crystal, space group, system, functional, remark, highest Γ-point phonon frequency [cm⁻¹]
InGaPAs, "P3m1, No. 156", +0.8% biaxial strain in the (10-10) plane, r2SCAN meta-GGA, without LO-TO splitting, 356
Cd4SbAsBr2, "I-4, No. 82", on the lattice of Cd4SbAsI2, HSE06 hybrid DFT, without LO-TO splitting, 218